Simulation summary

PbCdTe2 in R3m, sheet, 1 layer by PBE0@PBE (remark: doubtful) → ionization potential 6.37 eV
SrCaPCl in P4/mmm, (110) surface, 15.2 Å film by PBEsol+D3(BJ) → ionization potential 3.35 eV